First-principles data

1. Zr3PtAl3Si2 (space group P-62m): DFT (r2SCAN) colour CIELAB (L*) 78, colour CIELAB (a*) -1, colour CIELAB (b*) 8, colour CIELAB (C*) 8